Simulation summary

Compound	Space group	Method	Volume at 300 K with vibrations by PBEsol [Å³ per atom]
Cr2AlC MAX phase	P63/mmc	PBEsol, at 300 K with vibrations	10.90